ThCdAsN (space group R-3m, no. 166) by r2SCAN meta-GGA → As 4s PDOS per atom integrated over occupied states 1.7, centroid of the occupied As 4s PDOS (E_VBM = 0) -10.77 eV, As 4p PDOS per atom integrated over occupied states 4.4, centroid of the occupied As 4p PDOS (E_VBM = 0) -2.46 eV, N 2p PDOS per atom integrated over occupied states 3.9, centroid of the occupied N 2p PDOS (E_VBM = 0) -2.51 eV
CuCr₂WO₈ (space group Cmmm, no. 65) by HSE06 hybrid DFT → calculated bandgap 0.1 eV
Cu₆MnTaSe₈ (space group F-43m, no. 216) by r2SCAN meta-GGA → maximum local spin magnetic moment μ_spin within a sphere 2.92 μ_B
TiIrSe₄ (space group C2/m, no. 12) by r²SCAN+rVV10 → elastic constant C46 -4.5 GPa